{"formula": "Fe6ErGe6", "sg": "P6/mmm, No. 191", "xc": "r2SCAN", "bulk modulus K [GPa]": 130}
{"formula": "CaSr2BN3", "sg": "P4/mmm, No. 123", "xc": "HSE06", "magnetic moment per atom [μ_B/atom]": 0.0}
{"formula": "filled skutterudite Os4CaSb12", "xc": "r2SCAN, from the Fermi surface", "mean plasma frequency [eV]": 2.08}
{"formula": "LuSi2 (lutetium disilicide)", "sg": "Cmcm, No. 63", "xc": "r2SCAN", "ΔHf [eV atom⁻¹]": -0.5}
{"formula": "SnAsS", "sg": "P-1", "xc": "r2SCAN+rVV10", "r2SCAN phonon thermal conductivity in the a direction at 300 K from Boltzmann transport theory [W/m-K]": 2.59, "κL along b at 300 K (r2SCAN, phonon BTE) [W/m-K]": 6.26, "lattice thermal conductivity along the c axis at 300 K (BTE, r2SCAN) [W/m-K]": 2.23, "MFP below which phonons contribute 50% of κ_lat at 300 K (r²SCAN, BTE) [nm]": 21.1, "directionally averaged lattice thermal conductivity κl at 300 K for a monoisotopic composition (Peierls–Boltzmann equation, r2SCAN) [W/m-K]": 3.37, "Γ_4ph/Γ_total of heat-carrying phonons at 300 K (r2SCAN, BTE) [%]": 14.5}
{"formula": "MgZrO3 (magnesium zirconate)", "sg": "R-3, No. 148", "case": "temperature: 300", "xc": "HSE06", "phonon thermal conductivity κph at 300 K in the best heat-conducting direction, calculated with HSE06 [W/m-K]": 8.77, "directionally averaged lattice thermal conductivity κL of the isotopically pure crystal at 300 K from the HSE06 phonon BTE [W/m-K]": 8.77, "fraction of the scattering of heat-carrying phonons arising from four-phonon (4ph) processes in an HSE06 Boltzmann transport calculation at 300 K [%]": 4.9, "mean free path above which phonons carry half of the heat at 300 K (Boltzmann transport, HSE06) [nm]": 57.4, "κ_lat (a axis, 300 K, HSE06 BTE) [W/m-K]": 8.58, "HSE06 phonon thermal conductivity in the b direction at 300 K from Boltzmann transport theory [W/m-K]": 8.58}
{"formula": "Al5Zn", "sg": "P4/mmm, No. 123", "xc": "r2SCAN, from the optical spectrum", "Drude plasma energy ħω_p [eV]": 11.07}
{"formula": "BaSrLaBiO6", "sg": "P-1", "xc": "r2SCAN+rVV10", "magnetic moment per atom [μ_B/atom]": 0.0}
{"formula": "Sc2SbP", "sg": "P6_3/mmc, No. 194", "xc": "r2SCAN+rVV10", "magnetic moment per atom [μ_B/atom]": 0.0}
{"formula": "BiZr3Te", "sg": "P2_1/m, No. 11", "xc": "r2SCAN+rVV10", "shear modulus of elasticity [GPa]": 43, "modulus of elasticity [GPa]": 109}
{"formula": "PdWTi2", "sg": "P4/mmm, No. 123", "xc": "r2SCAN, with independent particles", "365 nm k value of the film": 2.73, "index of refraction of the film at 365 nm": 2.97}
{"formula": "NiSc3C4", "sg": "Immm, No. 71", "xc": "r2SCAN", "vF (rms) [10⁵ m/s]": 3.71, "a-axis plasma frequency [eV]": 3.33, "ωp (E ∥ b) [eV]": 2.65, "plasma frequency ωp along c [eV]": 1.62}
{"formula": "Al2La2Ge3", "sg": "C2/m, No. 12", "xc": "r2SCAN", "computed VBM–CBM gap [eV]": 0.0}
{"formula": "Zr3Y4O12", "sg": "P-1, No. 2", "xc": "DD-RSH-CAM with spin-orbit coupling", "computed VBM–CBM gap [eV]": 7.2}
{"formula": "gupeiite (triiron silicide)", "xc": "r2SCAN", "ΔHf [eV atom⁻¹]": -0.2, "experiment": "formation enthalpy -93.8 kJ/mol (298 K)"}
{"formula": "ZrMg2Sc3", "sg": "P4/mmm, No. 123", "xc": "Meep, on r2SCAN", "dense-line contrast of the mask [%]": 92.7, "reticle-induced offset in best focus between two pitches [nm]": 14.5}